Calculated properties

1. CsNiRu2As3 [Immm]: r2SCAN+rVV10 volume 24 Å³/atom
2. Li3Mg2SbTe2 [P63mc]: r²SCAN density ρ 3.49 g/cm³, energy relative to the most stable decomposition products 9 meV per atom, E_coh per atom 2.87 eV atom⁻¹
3. MoS2 incorporating 25% WS2 and 10^20.6 tantalum atoms per cm³, grown at 800 °C with anion share 0 under a hydrogen pressure of 10^−4 bar and subsequently heat-treated at 675 °C: our DFT code (r2SCAN) (remark: hydrogen from H2 or its compound with the anion, whichever gives it the lower chemical potential; in holes, at the solubility limit) base-10 logarithm of the doping limit per cm³ 20.66
4. CuI grown at 100 °C and anion share 0.85 with Li and Cd doping concentrations of 10^15.1 and 10^15 cm⁻³: HSE (33% exact exchange) defect energies with mass action log₁₀ of the free-hole density nh in cm⁻³ 20.09, base-10 logarithm of the equilibrium solubility in cm⁻³ 19.69, thermodynamic supersaturation -0.0653 eV
5. Mg(ClO4)2 [P21/c]: r²SCAN enthalpy of formation -0.5 eV atom⁻¹; vs expt.: formation enthalpy = -135.97 kcal/mol (298 K)
6. AgMg2InTe4 [Pc]: HSE calculated minimum direct energy gap 1.93 eV
7. zircon-type YVO4: PET-OMat, on slabs that it relaxed and DFT didn't Wulff-averaged surface energy from slabs optimized solely with a machine-learned force field 0.62 J/m², area fraction of the dominant facet family in the Wulff shape (slabs relaxed by MLIP only) 64 %, Wulff shape flatness (slabs relaxed with an MLIP only) 1, equilibrium morphology elongation from slabs optimized solely with a machine-learned force field 1.74, equilibrium morphology sphericity from slabs optimized solely with a machine learning force field 0.84
8. NaAlTi2O6 [R-3]: r²SCAN calculated electronic band gap 3.7 eV
9. CaSn2N2 [P-3m1]: HSE calculated minimum direct energy gap 2.11 eV
10. Cu2HfBr6 [R-3]: r2SCAN+D4 volume 27 Å³/atom
11. TlTe [Fm-3m], (111) surface: GGA-PBE work function 5.0 eV
12. La2Ir5B4 [Fmmm]: r²SCAN net spin moment 0.0 μB/atom
13. PbOF [P-4m2], (110) surface: r²SCAN (remark: perhaps lowered by a distortion) surface energy 0.2 J/m²
14. Ba3HfTi2O9 [Cm]: r2SCAN+rVV10 enthalpy of formation -3.6 eV atom⁻¹
15. GaAs doped to 10^18.8 cm⁻³ with zinc and grown at 500 °C with the anion chemical potential a fraction 1 of the way from the anion-poor to the anion-rich limit: VASP (PBEsol) log₁₀ of the free-hole density nh in cm⁻³ 18.80, acceptor ionization energy EA 0.0212 eV, log₁₀(compensating charge density/cm⁻³) 14.49, thermodynamic supersaturation -0.515 eV
16. AlAs (thickness 1 um, dopant conc. 1E+15 cm-3): VASP (mBJ) reverse breakdown voltage 50.6 V, threshold energy for electron-initiated impact ionization 3.51 eV, E(αp = 10⁴ cm⁻¹) 0.589 MV/cm